## polar orthorhombic (Pca21) Hf0.5Zr0.5O2 with S on 6.25% of the anion sites, stress-free, one quasi-random Hf16Zr16O60S4 cell
HSE06 on r2SCAN+rVV10 geometries results
remark: not checked against measurements
computed E_gap (counting any defect levels): 3.79 eV

## cubic AlMo₃ [Pm3̄n], unsupported Ø 0.44 nm nanowire with [110] axial orientation, made, 7-atom Al₂Mo₅ repeat unit
r²SCAN results
remark: not checked against measurements; magnetic here, unlike the bulk, perhaps spuriously
energy per atom relative to the bulk crystal at 0 K (excess atoms referenced to Al metal): 2.480 eV/atom
nominal-area surface energy γ (0 K, excess atoms at the chemical potential of bulk Al metal): 2.88 J m-2

## nitrided SiO2 on the polar faces of 4H-SiC, Si atom (bonded to 1 H at 1.51 Å, 3 O at 1.66 to 1.76 Å and 1 N at 1.92 Å; bonded to the added H; 2.0 Å into the amorphous SiO2 from the interface at the Si face (0001) of 4H-SiC) at interstitial H (charge -1; 3.1 Å into the amorphous SiO2 from the interface at the Si face (0001) of 4H-SiC) in a stack
PBEsol ΔSCF on HSE06 geometries results
remark: atoms' shifts narrowly missed their lab check; one small model of the interface; the frozen core made Si's shifts 12% too large in test molecules
Si 2p core-level shift relative to the same atom in the defect-free structure: -1.42 eV
initial-state part of the defect-induced Si 2p BE shift (same atom, with vs. without the defect): -1.21 eV
screening part of the defect-induced Si 2p core-level shift (same atom, with vs. without the defect): -0.21 eV

## monoclinic Hf₀.₂₅Zr₀.₇₅O₂, space group P21/c, doped with calcium (6.25% of cation sites) and containing 3.12% compensating oxygen vacancies, cell and ions relaxed to zero stress, single Zr₂₃Hf₇Ca₂O₆₂ SQS cell
PBEsol results
mean static dielectric constant at fixed strain: 19.6
smallest principal component of the clamped static dielectric tensor: 16.4
intermediate principal component of the static permittivity tensor (clamped): 20.7
largest principal static dielectric constant at fixed strain: 21.8